{"formula": "ordered Cs0.5Rb0.5C", "sg": "#62", "xc": "r2SCAN", "b-axis hole mass mh,b [m0]": 1.9, "m*h,a [m0]": 4.3, "c-axis hole mass mh,c [m0]": 16}
{"formula": "SrFe3(PO4)3", "sg": "#74", "xc": "r2SCAN+U", "m*h,a [m0]": 9.6}
{"formula": "rubidium yttrium scandium telluride Rb3YSc2Te6", "sg": "#12", "xc": "r2SCAN+rVV10", "m*h,a [m0]": 0.34, "b-axis hole mass mh,b [m0]": 0.34, "out-of-plane hole effective mass (⊥ ab) [m0]": 2.9}
{"formula": "Ca6N2Se3", "sg": "#167", "xc": "r2SCAN", "in-plane (ab) hole effective mass [m0]": 2.2, "c-axis hole mass mh,c [m0]": 0.39}
{"formula": "rubidium sodium cerium selenide Rb3NaCe3Se8", "sg": "#166", "xc": "r2SCAN+rVV10", "in-plane (ab) hole effective mass [m0]": 2.9, "c-axis hole mass mh,c [m0]": 6.9}
{"formula": "strontium gallium aluminum selenide Sr2GaAlSe5", "sg": "#36", "xc": "r2SCAN+rVV10", "m*h,a [m0]": 0.46, "c-axis hole mass mh,c [m0]": 1.3, "b-axis hole mass mh,b [m0]": 2.5}
{"formula": "C12H11N3", "sg": "#4", "xc": "r2SCAN+rVV10", "effective hole mass along a direction tilted 6° from the normal to the b–c plane [m0]": 6.5, "b-axis hole mass mh,b [m0]": 18}
{"formula": "V6O7F5", "sg": "#1", "xc": "r2SCAN+U", "hole effective mass mh* at 6° from [100] [m0]": 4.3, "hole effective mass at 6° from the c axis [m0]": 5.5, "hole mass 6° off the (010) normal [m0]": 8.9}
{"formula": "ScTeCl", "sg": "#59", "xc": "r2SCAN+rVV10", "m*h,a [m0]": 0.18, "b-axis hole mass mh,b [m0]": 0.41, "c-axis hole mass mh,c [m0]": 14}
{"formula": "NaNi2Mo2O10H3", "sg": "C2/m", "xc": "r2SCAN+U", "b-axis hole mass mh,b [m0]": 1.4, "effective hole mass along a direction tilted 8° from the normal to the b–c plane [m0]": 18}
{"formula": "Rb2MoCl2F4", "sg": "C2/m", "xc": "r2SCAN+U", "b-axis hole mass mh,b [m0]": 7.3, "c-axis hole mass mh,c [m0]": 35}
{"formula": "monoclinic Nd2Ti2O7", "sg": "#4", "xc": "r2SCAN", "hole effective mass at 9° from the c* axis [m0]": 2.0, "hole effective mass mh* at 9° from [100] [m0]": 3.1, "b-axis hole mass mh,b [m0]": 6.0}
{"formula": "La2AgScTe5", "sg": "Cmc21", "xc": "r2SCAN+rVV10", "m*h,a [m0]": 0.19, "c-axis hole mass mh,c [m0]": 0.63, "b-axis hole mass mh,b [m0]": 1.0}
{"formula": "C14H13BrN2OS", "sg": "#2", "xc": "r2SCAN+rVV10", "hole mass 10° off the (010) normal [m0]": 2.3, "hole mass 9° off [101] [m0]": 4.4, "hole mass 28° off [10−1] [m0]": 37}
{"formula": "KMoO(P2O7)", "sg": "#14", "xc": "r2SCAN+U", "m*h,a [m0]": 2.5}
{"formula": "calcium titanium oxide CaTi4O8", "sg": "#12", "xc": "r2SCAN+U", "b-axis hole mass mh,b [m0]": 1.7, "hole mass 2° off [10−1] [m0]": 2.6, "hole effective mass at 20° from the c* axis [m0]": 8.7}
{"formula": "AlGeI", "sg": "Cmcm", "xc": "r2SCAN+rVV10", "m*h,a [m0]": 0.13, "b-axis hole mass mh,b [m0]": 2.1, "c-axis hole mass mh,c [m0]": 2.2}
{"formula": "CH3NdO7S", "sg": "#76", "xc": "r2SCAN+rVV10", "in-plane (ab) hole effective mass [m0]": 6.0, "c-axis hole mass mh,c [m0]": 2.5}
{"formula": "strontium manganese chloride SrMn5Cl12", "sg": "#12", "xc": "r2SCAN+U+rVV10", "b-axis hole mass mh,b [m0]": 5.5, "m*h,a [m0]": 5.5}
{"formula": "RuSbAs", "sg": "#31", "xc": "r2SCAN", "m*h,a [m0]": 0.59, "b-axis hole mass mh,b [m0]": 0.66, "c-axis hole mass mh,c [m0]": 0.67}
{"formula": "Sr3MgGe2O8", "sg": "#164", "xc": "r2SCAN", "in-plane (ab) hole effective mass [m0]": 1.5}
{"formula": "Cs(H2SeO3)(HSeO3)", "sg": "#1", "xc": "r2SCAN", "hole effective mass mh* at 5° from [100] [m0]": 2.0, "effective mass of holes at 3° to the b-axis [m0]": 2.9, "out-of-plane hole effective mass (⊥ ab) [m0]": 43}
{"formula": "Tl5AcSe4", "sg": "C2/m", "xc": "r2SCAN+rVV10", "b-axis hole mass mh,b [m0]": 0.24, "hole effective mass at 7° from the c* axis [m0]": 0.33, "hole effective mass mh* at 7° from [100] [m0]": 5.3}
{"formula": "Sr3Cu2Fe2O5S2", "sg": "#139", "xc": "r2SCAN", "in-plane (ab) hole effective mass [m0]": 0.95}
{"formula": "Tl2ZnGeTe4", "sg": "#121", "xc": "r2SCAN+rVV10", "in-plane (ab) hole effective mass [m0]": 0.33, "c-axis hole mass mh,c [m0]": 3.6}
{"formula": "Na2CaNbF8", "sg": "I-4m2", "xc": "r2SCAN", "in-plane (ab) hole effective mass [m0]": 18}
{"formula": "Sm2GaSbO7", "sg": "#74", "xc": "r2SCAN", "m*h,a [m0]": 1.9, "b-axis hole mass mh,b [m0]": 3.2, "c-axis hole mass mh,c [m0]": 6.5}
{"formula": "PbLa3O6", "sg": "R-3", "xc": "r2SCAN", "in-plane (ab) hole effective mass [m0]": 7.6, "c-axis hole mass mh,c [m0]": 8.9}
{"formula": "barium copper hafnium selenide BaCu2HfSe4", "sg": "#23", "xc": "r2SCAN+rVV10", "c-axis hole mass mh,c [m0]": 0.43, "b-axis hole mass mh,b [m0]": 0.44, "m*h,a [m0]": 1.6}
{"formula": "BaGeN2", "sg": "#64", "xc": "r2SCAN", "m*h,a [m0]": 0.81, "c-axis hole mass mh,c [m0]": 1.1, "b-axis hole mass mh,b [m0]": 20}
{"formula": "ordered Cs1.5Li0.5PuS3", "sg": "#12", "xc": "r2SCAN+rVV10", "b-axis hole mass mh,b [m0]": 4.2, "hole effective mass mh* at 13° from [100] [m0]": 8.1, "hole effective mass at 13° from the c* axis [m0]": 12}
{"formula": "Pb4Zr3TiO12", "sg": "Cm", "xc": "r2SCAN", "b-axis hole mass mh,b [m0]": 0.68, "effective hole mass along a direction tilted 3° from the normal to the b–c plane [m0]": 0.84, "hole effective mass at 3° from the c axis [m0]": 1.6}